First-principles data

DFT (r2SCAN) run on P impurity at the Σ9 (114)[1-10] symmetric tilt grain boundary in face-centered cubic Ir, 1 solute atom per 1.25 nm² (remark: not checked against measurements; the parted cell's thin grains changed as it relaxed) finished: free-surface segregation energy from a substitutional site in bulk Ir (negative if bound) (solute at its most stable site on either fracture surface) = -3.97 eV